With r2SCAN50, we obtain for SbAs3O4F4 (space group P1) (remark: doubtful: it includes the strain energy of another functional's geometry) a mixing energy relative to AsOF and SbOF in the P21 structure of -7.295 meV per atom.